Calculated properties

According to HSE06 hybrid DFT, Pb3Sn2CdTe6 [C2/m, #12] (at p = 1.5 GPa) has a theoretical bandgap of 0.31 eV.